First-principles data

Within rev-vdW-DF2, Zn_Ga in orthorhombic HfCuGaAl (No. 47) (1-in-8 replacement) (remark: doubtful: it includes the strain energy of another functional's geometry) is found to have a substitution energy of 0.45 eV.